According to B3LYP, chalcopyrite zinc tin phosphide (remark: the highest polar mode's) has a Γ-point TO mode frequency of 345 cm-1. At the RPBE level, FePS3 (space group C2/m) (remark: the highest polar mode's) shows a Γ-point TO mode frequency of 544 cm-1. At the PBE level, Bi$_2$Mo$_2$O$_9$ (space group P2$_1$/c, #14) (remark: the highest polar mode's) shows a Γ-point TO mode frequency of 898 cm-1. As measured, CdF2 (Fm-3m) has a zone-centre TO phonon of 209 cm⁻¹ (fluorite, 298 K). At the vdW-DF2 level, fluorite CdF2 (space group Fm-3m) shows a Γ-point TO mode frequency of 197 cm-1. According to HSE06, Ba3V2O8 (space group R-3m) (remark: the highest polar mode's) has a Γ-point TO mode frequency of 899 cm-1. According to BLYP, rhombohedral bismuth telluride (space group R$\bar{3}$m, #166) (remark: it relaxed far from the starting structure; the highest polar mode's) has a Γ-point TO mode frequency of 125 cm-1. In experiments on MgO (Fm-3m), the zone-centre TO phonon is 398 cm⁻¹ (table mostly at 300 K). According to r2SCAN+D3, B1 magnesium oxide has a Γ-point TO mode frequency of 413 cm-1. Experimentally, PbF2 (Fm-3m) has a zone-centre TO phonon of 106 cm⁻¹ (fluorite, 298 K). At the r2SCANh level, fluorite-type lead(II) fluoride shows a Γ-point TO mode frequency of 103 cm-1. Measurements on Ga2S3 (γ, F-43m) find a zone-centre TO phonon of 9.45 THz (298 K, infrared reflectivity). At the PBE0 level, monoclinic Ga2S3 (space group Cc) (remark: the highest polar mode's) shows a Γ-point TO mode frequency of 411 cm-1. Measurements on NaBr (Fm-3m) find a zone-centre TO phonon of 132.7 cm⁻¹. According to PBE, B1 sodium bromide has a Γ-point TO mode frequency of 122 cm-1. Experimentally, KCl (Fm-3m) has a zone-centre TO phonon of 144 cm⁻¹ (298 K, infrared absorption). At the vdW-DF3-opt2 level, rock-salt KCl (space group Fm-3m) shows a Γ-point TO mode frequency of 152 cm-1. Measurements on KF (Fm-3m) find a zone-centre TO phonon of 190 cm⁻¹ (cubic). According to r2SCAN-L, rock-salt potassium fluoride has a Γ-point TO mode frequency of 192 cm-1.